## ScTaO4 (space group No. 7), -2% biaxial strain in the (010) plane
r2SCAN results
V/N: 10.6 Å^3/atom

## ScGe2SbS5, sheet
HSE06 results
calculated smallest direct gap: 1.181 eV

## Co3Cu3Sn2 (space group No. 38), -3% biaxial strain in the (001) plane
SevenNet-l3i5 (machine-learned potential) results
V/N: 13.3 Å^3/atom

## HgZn3S3Se (space group P3m1)
r2SCAN results
calculated smallest direct gap: 1.201 eV

## Ga3Al3As5Sb (space group No. 156), +3% biaxial strain in the (10-10) plane, other dimensions held
SevenNet-l3i5 (machine-learned potential) results
energy relative to the unstrained structure: 18.12 meV atom⁻¹
average in-plane stress (tensile positive): 3.639 GPa

## GeSe, sheet, +0.5% biaxial strain in its plane
PBE results
remark: doubtful
EA: 3.30 eV

## ordered Sn0.5Ge0.25Si0.25 (space group No. 6)
PBE results
V/N: 28.8 Å^3/atom

## Fe2VO3F3 (space group Pmn21)
PBE+U results
total magnetic moment per atom: 0.00 μB per atom

## TaP (space group No. 187), at 2.5 GPa
LDA results
V/N: 15.1 Å^3/atom

## GeCSi10 (space group No. 8)
r2SCAN results
lowest zone-centre optic mode frequency (negative when imaginary): 111.5 1/cm

## PbGeSi14 (space group No. 111), +2% biaxial strain in the (100) plane
PBEsol results
V/N: 21.6 Å^3/atom

## Ca2CrNbO6 (space group No. 11)
PBE+U results
V/N: 12.0 Å^3/atom

## ordered Li2MgSi0.5Sn0.5 (space group No. 35), +2% uniaxial strain along [001]
r2SCAN results
remark: doubtful: so small a gap may close between the k-points
calculated band gap: 0.03 eV

## ilmenite (TiFeO3), +1% uniaxial strain along [0001]
PBEsol results
mean lateral strain ε_lat: -0.272 %

## hcp Al (space group P63/mmc)
PBE results
single-crystal elastic constant C13: 53.94 GPa
single-crystal elastic constant C33: 112.7 GPa
single-crystal elastic constant C44: 12.04 GPa

## Mo2Cr2CN3 (space group No. 156), +1.5% biaxial strain in the (10-10) plane
PBE results
remark: doubtful
calculated band gap: 0.00 eV

## LiGaF4 (space group No. 166)
PBE results
a: 3.693 Å
lattice parameter c: 16.07 Å
mass density: 4.006 g cm⁻³
nearest-neighbor distance averaged over all atoms: 2.018 Å

## CsCl-type SiRu (space group No. 221)
optB88-vdW results
V/N: 12.8 Å^3/atom

## CdSnO2 (space group No. 129), at 0.5 GPa
r²SCAN+D3(BJ) results
volume strain εV: -1.236 %

## ordered Ge0.1Si0.9 (space group No. 160), +0.8% uniaxial strain along [0001]
PBEsol results
V/N: 20.4 Å^3/atom

## WTiSi2 (space group No. 6)
PBEsol results
a: 4.812 Å
cell parameter along the b axis: 3.997 Å
lattice parameter c: 11.86 Å
mass density: 8.385 g cm⁻³
nearest-neighbor distance averaged over all atoms: 2.507 Å
β (conventional cell): 90.63 degrees

## ordered Cd0.5Hg0.5S0.5Se0.5 (space group No. 156), +0.75% uniaxial strain along [11-20]
Stillinger-Weber (force field) results
lowest zone-centre optic mode frequency (negative when imaginary): 67.64 1/cm

## ordered CoGa0.5Al0.5 (space group No. 123), +2% biaxial strain in the (110) plane
PET-MAD-S 1.6 (machine-learned potential) results
lowest zone-centre optic mode frequency (negative when imaginary): 172.8 1/cm

## cubic ZnIn2S4 (space group No. 227)
PBE results
calculated band gap: 1.50 eV
experiment: band gap = 2.4 eV (spinel, 80 K, photoluminescence and resonant Raman)